Computed values

Cd₃Se₂S (Cc, no. 9) by r2SCAN+rVV10 => volume 27.2 Å³ per atom
Zn3Ga4Ge6N14 (P3) by DFT (r2SCAN) => volume 11.7 Å³ per atom
BaLa7SbAs5S2 (Pmma) by r2SCAN+rVV10 => energy of formation -1.93 eV per atom
erbium oxyselenide (P3̄m1, no. 164) by hybrid DFT (HSE06) (remark: 4f levels left out) => calculated band gap 3.13 eV